At the RPBE//r2SCAN+rVV10 level, the removal of one surface atom as GeF4(g) on initially bare Si0.5Ge0.5(100), with buckled dimers (p(2×2)), after adsorbing 6.5 HF per nm² (periodic surface cell, 1.23 nm² in area) (remark: not checked against measurements; a rebuilt layer, which a real surface needn't reach; an upper bound; one random arrangement of the alloy) shows a lowest removal energy found among the sites, with any ligands supplied by the surface of 5.28 eV. At the r2SCAN+rVV10 level, the reaction HfCl4 → HfCl3* + Cl* at a full inhibitor layer of butylphosphonic acid (bound by BuPO3H2 + OH* → PC4H10O3* + H2O; 3.3 per nm²) on amorphous HfO2 with 6.7 OH/nm² (1.19 nm² of surface per supercell) (remark: one patch of a glass that a learned potential made) shows a Bader atomic charge of the O atom taking part in the reaction, at the transition state of -1.31 e and a Bader atomic charge of the Cl atom taking part in the reaction, at the transition state of -0.75 e. At the LDA on r2SCAN+rVV10 geometries level, a free-standing (001) slab of polar orthorhombic (Pca21) Hf0.5Zr0.5O2 with 6 cation layers (after uptake of 1 HCl on each of the two surfaces of a 26 Å² cell, polar axis [001], Hf and Zr occupying alternate planes, face polarity assigned from the original cut) (remark: not checked against measurements; the film left that phase as it relaxed, and what it became depends on the search; sensitive to the arrangement of H) shows an E_vac(P+ face) − E_vac(P− face) of 0.00 eV. At the r²SCAN level, an O atom (bonded to 2 In and 2 Zn; 3.85 Å from the defect) at interstitial H (charge -1; as a hydroxyl; nearest metals Zn at 2.5 Å, Zn at 2.5 Å, In at 2.6 Å, Ga at 2.7 Å and Ga at 2.9 Å) in amorphous InGaZnO4 of low density (5.53 g/cm³) (remark: such values missed their lab check; a learned potential made the glass; metals trap two of the electrons, and in HSE06 such forms are almost never as stable as charge +1) shows a ¹⁷O quadrupolar coupling constant C_Q of -2.02 MHz and an asymmetry parameter of the nuclear quadrupole interaction of 0.46.